Cu8AlSi2 in No. 71 | r2SCAN meta-GGA | imaginary part of the interband dielectric function at 0.5 eV 69 | imaginary part of the interband dielectric function at 0.75 eV 42 | imaginary part of the interband dielectric function at 1 eV 42 | imaginary part of the interband dielectric function at 1.25 eV 32 | imaginary part of the interband dielectric function at 1.5 eV 20 | imaginary part of the interband dielectric function at 2 eV 11